Simulation summary

GGA-PBEsol run on Ir5La (#191), lattice parameters set to LaNi5 values finished: DOS within ~0.2 eV of EF = 0.989 states/eV per atom
LDA run on Co5IrW2 (#38) finished: DOS within ~0.2 eV of EF = 0.921 states/eV per atom, maximum local spin moment = 0.001 μ_B